[r2SCAN] Co4Se3S5 (R3) (remark: doubtful: the cells may be in different spin or electronic states, so their differences needn't come from the stated change): formation energy referenced to the Pa-3 phases of CoS2 and CoSe2 = 85.98 meV per atom